Computed values

Q: What does r2SCAN with a full core hole give for an O atom (neighbours Zn at 2.07 Å (which has 3 O), Zn at 2.07 Å (4 O), Zn at 2.11 Å (5 O), Zn at 2.13 Å (5 O), Zn at 2.32 Å (5 O); 2.67 Å from the defect) at an O vacancy (charge 0; the missing O was bonded to 4 Zn; nearest metals Zn at 1.4 Å, Zn at 1.6 Å, Zn at 1.7 Å, Zn at 2.3 Å and Zn at 3.1 Å) in amorphous In-Zn oxide (In:Zn = 1:2) (1 eV broadening, energy scale calibrated to ZnO's measured peak) (remark: such values missed their lab check; a learned potential made the glass)?
A: The O K-edge absorption onset at a cross section of 0.25 Mb is 531.50 eV, the center of gravity of the O K-edge absorption from 528 to 548 eV is 538.24 eV, the O K-edge XANES peak energy (peak 1 of 4) is 533.9 eV, the position of the 2nd of 4 oxygen K-edge absorption peaks is 537.2 eV, the photon energy at the 3rd of 4 O K-edge absorption maxima is 542.0 eV and the location of the 4th of 4 maxima in the O K-edge absorption cross-section is 546.5 eV.

Q: What does LAK with a full core hole on r2SCAN geometries give for an O atom (neighbours Ga at 1.86 Å (which has 4 O), Ga at 1.87 Å (4 O), Zn at 1.96 Å (4 O)) in amorphous Ga-Zn oxide (Ga:Zn = 1:2) (defect-free, quenched sample 5, 1 eV broadening, energy scale calibrated to ZnO's measured peak) (remark: such values missed their lab check; a learned potential made the glass)?
A: The O K-edge absorption onset at a cross section of 0.25 Mb is 532.42 eV, the center of gravity of the O K-edge absorption from 528 to 548 eV is 538.71 eV, the O K-edge XANES peak energy (peak 1 of 2) is 534.0 eV and the position of the 2nd of 2 oxygen K-edge absorption peaks is 538.4 eV.

Task: estimate the r2SCAN with a full core hole result for an O atom (neighbours Ga at 1.83 Å (which has 4 O), Zn at 1.98 Å (4 O), In at 2.25 Å (5 O)) in amorphous In-Ga-Zn oxide (In:Ga:Zn = 2:1:2) (defect-free, quenched sample 7, 1 eV broadening, energy scale calibrated to ZnO's measured peak) (remark: such values missed their lab check; a learned potential made the glass).
Answer: O K-edge absorption onset at a cross section of 0.25 Mb 531.61 eV, center of gravity of the O K-edge absorption from 528 to 548 eV 538.05 eV, O K-edge XANES peak energy (peak 1 of 3) 533.4 eV, position of the 2nd of 3 oxygen K-edge absorption peaks 535.4 eV and photon energy at the 3rd of 3 O K-edge absorption maxima 541.1 eV

Q: What does r2SCAN with a full core hole give for an O atom (of a hydroxyl; neighbours Zn at 1.91 Å (which has 4 O), Zn at 1.95 Å (4 O), Zn at 2.07 Å (4 O); H at 1.017 Å; 1.02 Å from the defect) at interstitial H (charge +1; as a hydroxyl; nearest metals Zn at 2.2 Å, Zn at 2.4 Å, Zn at 2.5 Å, Ga at 2.7 Å and Zn at 2.9 Å) in amorphous gallium zinc oxide with an atomic Ga:Zn ratio of 2:1 (1 eV broadening applied, energy calibrant: measured ZnO peak) (remark: such values missed their lab check; a learned potential made the glass)?
A: The O K-edge absorption onset at a cross section of 0.25 Mb is 533.64 eV, the center of gravity of the O K-edge absorption from 528 to 548 eV is 540.02 eV, the O K-edge XANES peak energy (peak 1 of 3) is 539.9 eV, the position of the 2nd of 3 oxygen K-edge absorption peaks is 543.8 eV and the photon energy at the 3rd of 3 O K-edge absorption maxima is 546.5 eV.

Q: What does LAK with a full core hole on r2SCAN geometries give for an O atom (neighbours Ga at 1.88 Å (which has 4 O), Zn at 2.01 Å (4 O), Zn at 2.02 Å (4 O), Zn at 2.14 Å (4 O)) in low-density a-InGaZnO4 (ρ = 5.24 g/cm³) (defect-free, melt-quenched sample 8, broadened by 1 eV, energy scale aligned to the experimental peak of ZnO) (remark: such values missed their lab check; a learned potential made the glass)?
A: The O K-edge absorption onset at a cross section of 0.25 Mb is 532.46 eV, the center of gravity of the O K-edge absorption from 528 to 548 eV is 538.37 eV, the O K-edge XANES peak energy (peak 1 of 2) is 535.8 eV and the position of the 2nd of 2 oxygen K-edge absorption peaks is 545.1 eV.

Task: estimate the r2SCAN with half a core hole result for an O atom (neighbours Zn at 1.98 Å (which has 4 O), In at 2.15 Å (5 O), In at 2.20 Å (5 O), In at 2.27 Å (6 O)) in amorphous In-Ga-Zn oxide (In:Ga:Zn = 2:1:3) (defect-free, quenched sample 5, 1 eV broadening, energy scale calibrated to ZnO's measured peak) (remark: such values missed their lab check; a learned potential made the glass).
Answer: O K-edge absorption onset at a cross section of 0.25 Mb 531.54 eV, center of gravity of the O K-edge absorption from 528 to 548 eV 538.59 eV, O K-edge XANES peak energy (peak 1 of 5) 533.5 eV, position of the 2nd of 5 oxygen K-edge absorption peaks 538.2 eV, photon energy at the 3rd of 5 O K-edge absorption maxima 540.7 eV and location of the 4th of 5 maxima in the O K-edge absorption cross-section 543.4 eV

Task: estimate the r2SCAN with a full core hole result for an O atom (neighbours In at 2.05 Å (which has 5 O), Zn at 2.05 Å (4 O), Zn at 2.06 Å (4 O), In at 2.16 Å (5 O); 2.5 Å from the defect) at an O vacancy (charge +2; the missing O was bonded to 2 In and 2 Zn; nearest metals In at 2.3 Å, In at 2.5 Å, Zn at 2.5 Å, Zn at 2.7 Å and Zn at 2.8 Å) in a-InGaZnO (In:Ga:Zn = 5:1:3) (1 eV broadening applied, energy calibrant: measured ZnO peak) (remark: such values missed their lab check; a learned potential made the glass; includes a lasting rearrangement of the glass).
Answer: O K-edge absorption onset at a cross section of 0.25 Mb 531.81 eV, center of gravity of the O K-edge absorption from 528 to 548 eV 538.43 eV, O K-edge XANES peak energy (peak 1 of 3) 533.1 eV, position of the 2nd of 3 oxygen K-edge absorption peaks 534.5 eV and photon energy at the 3rd of 3 O K-edge absorption maxima 539.8 eV

Task: estimate the r2SCAN with half a core hole result for an O atom (neighbours In at 2.06 Å (which has 5 O), In at 2.10 Å (6 O), In at 2.15 Å (6 O), In at 2.23 Å (5 O)) in amorphous In-Ga-Zn oxide (In:Ga:Zn = 4:1:1) (defect-free, quenched sample 6, 1 eV broadening, energy scale calibrated to ZnO's measured peak) (remark: such values missed their lab check; a learned potential made the glass).
Answer: O K-edge absorption onset at a cross section of 0.25 Mb 531.99 eV, center of gravity of the O K-edge absorption from 528 to 548 eV 538.67 eV, O K-edge XANES peak energy (peak 1 of 3) 534.5 eV, position of the 2nd of 3 oxygen K-edge absorption peaks 539.5 eV and photon energy at the 3rd of 3 O K-edge absorption maxima 546.2 eV

Task: estimate the r2SCAN with a full core hole result for an O atom (neighbours Ga at 1.82 Å (which has 4 O), Zn at 1.89 Å (4 O), Zn at 1.96 Å (4 O)) in amorphous gallium zinc oxide with an atomic Ga:Zn ratio of 1:1 (defect-free, melt-quenched sample 4, broadened by 1 eV, energy scale aligned to the experimental peak of ZnO) (remark: such values missed their lab check; a learned potential made the glass).
Answer: O K-edge absorption onset at a cross section of 0.25 Mb 532.39 eV, center of gravity of the O K-edge absorption from 528 to 548 eV 538.64 eV, O K-edge XANES peak energy (peak 1 of 4) 534.0 eV, position of the 2nd of 4 oxygen K-edge absorption peaks 537.5 eV, photon energy at the 3rd of 4 O K-edge absorption maxima 541.2 eV and location of the 4th of 4 maxima in the O K-edge absorption cross-section 544.4 eV

Q: What does r2SCAN with half a core hole give for an O atom (neighbours Zn at 2.04 Å (which has 4 O), In at 2.14 Å (6 O), In at 2.15 Å (5 O), In at 2.17 Å (5 O)) in amorphous indium zinc oxide with an atomic In:Zn ratio of 2:1 (defect-free, melt-quenched sample 5, broadened by 1 eV, energy scale aligned to the experimental peak of ZnO) (remark: such values missed their lab check; a learned potential made the glass)?
A: The O K-edge absorption onset at a cross section of 0.25 Mb is 531.53 eV, the center of gravity of the O K-edge absorption from 528 to 548 eV is 538.85 eV, the O K-edge XANES peak energy (peak 1 of 4) is 533.3 eV, the position of the 2nd of 4 oxygen K-edge absorption peaks is 535.1 eV, the photon energy at the 3rd of 4 O K-edge absorption maxima is 540.5 eV and the location of the 4th of 4 maxima in the O K-edge absorption cross-section is 547.1 eV.

Q: What does r2SCAN with a full core hole give for an O atom (neighbours Ga at 2.03 Å (which has 6 O), Ga at 2.03 Å (5 O), In at 2.21 Å (6 O), In at 2.21 Å (6 O)) in amorphous indium gallium oxide with an atomic In:Ga ratio of 2:1 (defect-free, melt-quenched sample 2, broadened by 1 eV, energy scale aligned to the experimental peak of ZnO) (remark: such values missed their lab check; a learned potential made the glass)?
A: The O K-edge absorption onset at a cross section of 0.25 Mb is 531.94 eV, the center of gravity of the O K-edge absorption from 528 to 548 eV is 538.71 eV, the O K-edge XANES peak energy (peak 1 of 3) is 534.7 eV, the position of the 2nd of 3 oxygen K-edge absorption peaks is 538.8 eV and the photon energy at the 3rd of 3 O K-edge absorption maxima is 540.8 eV.

Task: estimate the LAK with a full core hole on r2SCAN geometries result for an O atom (neighbours Ga at 1.83 Å (which has 4 O), Ga at 1.93 Å (4 O), Ga at 2.13 Å (5 O), Zn at 2.24 Å (4 O)) in amorphous Ga-Zn oxide (Ga:Zn = 5:1) (defect-free, quenched sample 1, 1 eV broadening, energy scale calibrated to ZnO's measured peak) (remark: such values missed their lab check; a learned potential made the glass).
Answer: O K-edge absorption onset at a cross section of 0.25 Mb 532.80 eV, center of gravity of the O K-edge absorption from 528 to 548 eV 538.71 eV, O K-edge XANES peak energy (peak 1 of 3) 534.6 eV, position of the 2nd of 3 oxygen K-edge absorption peaks 538.2 eV and photon energy at the 3rd of 3 O K-edge absorption maxima 544.3 eV

Q: What does r2SCAN with a full core hole give for an O atom (neighbours Zn at 1.92 Å (which has 4 O), Zn at 1.98 Å (4 O), Zn at 2.01 Å (4 O), In at 2.25 Å (5 O)) in amorphous indium zinc oxide with an atomic In:Zn ratio of 1:5 (defect-free, melt-quenched sample 1, broadened by 1 eV, energy scale aligned to the experimental peak of ZnO) (remark: such values missed their lab check; a learned potential made the glass)?
A: The O K-edge absorption onset at a cross section of 0.25 Mb is 531.81 eV, the center of gravity of the O K-edge absorption from 528 to 548 eV is 538.40 eV, the O K-edge XANES peak energy (peak 1 of 2) is 534.9 eV and the position of the 2nd of 2 oxygen K-edge absorption peaks is 537.1 eV.

Task: estimate the r2SCAN with a full core hole result for an O atom (neighbours Ga at 1.98 Å (which has 6 O), In at 2.11 Å (5 O), In at 2.12 Å (5 O)) in amorphous indium gallium oxide with an atomic In:Ga ratio of 1:5 (defect-free, melt-quenched sample 7, broadened by 1 eV, energy scale aligned to the experimental peak of ZnO) (remark: such values missed their lab check; a learned potential made the glass).
Answer: O K-edge absorption onset at a cross section of 0.25 Mb 531.44 eV, center of gravity of the O K-edge absorption from 528 to 548 eV 538.40 eV, O K-edge XANES peak energy (peak 1 of 4) 532.6 eV, position of the 2nd of 4 oxygen K-edge absorption peaks 536.0 eV, photon energy at the 3rd of 4 O K-edge absorption maxima 540.7 eV and location of the 4th of 4 maxima in the O K-edge absorption cross-section 543.9 eV

Q: What does LAK with a full core hole on r2SCAN geometries give for an O atom (of a hydroxyl; neighbours Zn at 1.99 Å (which has 4 O), In at 2.27 Å (6 O), In at 2.36 Å (6 O); H at 0.967 Å; 0.97 Å from the defect) at interstitial H (charge +1; as a hydroxyl; nearest metals Zn at 2.4 Å, In at 2.6 Å, In at 2.7 Å, Zn at 2.9 Å and Zn at 3.0 Å) in a-InGaZnO (In:Ga:Zn = 1:1:2) (1 eV broadening applied, energy calibrant: measured ZnO peak) (remark: such values missed their lab check; a learned potential made the glass)?
A: The O K-edge absorption onset at a cross section of 0.25 Mb is 533.02 eV, the center of gravity of the O K-edge absorption from 528 to 548 eV is 539.20 eV, the O K-edge XANES peak energy (peak 1 of 3) is 534.6 eV, the position of the 2nd of 3 oxygen K-edge absorption peaks is 539.7 eV and the photon energy at the 3rd of 3 O K-edge absorption maxima is 542.3 eV.

Task: estimate the LAK with a full core hole on r2SCAN geometries result for an O atom (neighbours Ga at 1.87 Å (which has 4 O), Ga at 1.93 Å (4 O), Ga at 1.94 Å (5 O)) in amorphous Ga2O3 (defect-free, melt-quenched sample 6, broadened by 1 eV, energy scale aligned to the experimental peak of ZnO) (remark: such values missed their lab check; a learned potential made the glass).
Answer: O K-edge absorption onset at a cross section of 0.25 Mb 533.05 eV, center of gravity of the O K-edge absorption from 528 to 548 eV 538.75 eV, O K-edge XANES peak energy (peak 1 of 2) 534.7 eV and position of the 2nd of 2 oxygen K-edge absorption peaks 538.0 eV